* freestanding ZrO2 membrane with (011) faces and 12 cation layers, derived from the polar oIII polymorph (Pca2_1), polar direction c, 38 Å² surface cell with 1 H⁺ attached to the negative face and 1 OH⁻ to the positive face: r²SCAN on r²SCAN+rVV10 geometries (remark: not checked against measurements; sensitive to the arrangement of H) vacuum level offset ΔE_vac (positive polar face minus negative polar face) 1.26 eV
* freestanding Hf0.5Zr0.5O2 membrane with (001) faces and 8 cation layers, derived from the polar oIII polymorph (Pca2_1), P_s along c, interleaved Hf and Zr atomic layers, each surface carrying 2 H2O and the positive one donating 1 H⁺ to the negative one, counts per 26 Å² cell: PBEsol on r²SCAN+rVV10 geometries (remark: not checked against measurements; sensitive to the arrangement of H) vacuum level offset ΔE_vac (positive polar face minus negative polar face) 0.58 eV
* freestanding HfO2 membrane with (111) faces and 5 cation layers, derived from the polar oIII polymorph (Pca2_1), c-axis polarization, NH-for-O substitution on both sides of the slab (2 per side, cell area 45 Å²): PBEsol on r²SCAN+rVV10 geometries (remark: not checked against measurements; sensitive to the arrangement of H) vacuum level offset ΔE_vac (positive polar face minus negative polar face) -1.38 eV